Calculated properties

When gallium on the aluminum site paired with a nitrogen vacancy in wurtzite aluminum nitride [No. 186] (charge 0, spin 1/2, about C1 symmetry, nucleus: Al with 3 N at 1.87 to 1.90 Å, 3.13 Å from the atom with the most spin) is calculated with DD-PBE0 on HSE06 geometries (remark: the isotropic part lacks core polarization), the isotropic ²⁷Al hyperfine coupling a is 133 MHz and the axial ²⁷Al hyperfine coupling b (A∥ = a + 2b) is 12.0 MHz.